First-principles data

compound  case  functional  remark  segregation energy from substitutional solution in bulk molybdenum (negative when the solute is bound) [eV]
Rh at the Σ13 (510) symmetric tilt grain boundary about [001] in bcc Mo  solute on the Mo site 3.0 Å away from the interface plane, boundary area of 0.76 nm² per solute atom  r2SCAN  this method missed its lab check  -0.37